crystal  system  functional  ¹⁷O Fermi contact term [MHz]  ¹⁷O dipolar hyperfine coupling T (A∥ = a_iso + 2T) [MHz]  ¹⁷O quadrupolar coupling constant CQ [MHz]  atomic spin population (Voronoi partitioning) [electrons]
rutile (TiO2)  Ir substituting for Ti (IrTi), charge 0, spin 1/2, about C2h symmetry, nucleus: O with 3 Ti at 1.94 to 1.98 Å, 4.57 Å from the atom with the most spin, mean of 4 alike  DD-PBE0 on HSE06 geometries  -0.18  -0.53  1.42  0.003